Formula  Symmetry  Theory  Result  observed
Mo2GaC  C2/m  r2SCAN  density 8.434 g/cm3; average nearest-neighbor distance 2.243 angstrom; length of lattice vector a 5.204 angstrom; lattice parameter b 3.045 angstrom; length of lattice vector c 6.921 angstrom; interaxial angle β in the conventional cell 100.8 deg  Mo2GaC (P63/mmc): density 8.79 g/cm³ (theoretical density from lattice parameters)
PdSn  P63/mmc, No. 194  r2SCAN  density 9.291 g/cm3; average nearest-neighbor distance 2.738 angstrom; length of lattice vector a 4.080 angstrom; length of lattice vector c 5.581 angstrom; average nearest-neighbor distance at the 8-coordinate Pd site 2.751 angstrom  -